Computed values

| compound | symmetry | method | result |
|---|---|---|---|
| C28H32Cl2MnN8O2 | P-1 | HSE | calculated minimum vertical gap between the valence and conduction bands 3.91 eV |
| cubic YHO | F-43m | r²SCAN | energy above hull (E_hull) 0.0 meV/atom; E_coh per atom 5.60 eV atom⁻¹; mass density 4.79 g/cm3 |